First-principles data

Be$_{4}$HgZnP$_{4}$ (P-4m2, No. 115) was studied in HSE, where its theoretical band gap equals 0.44 eV.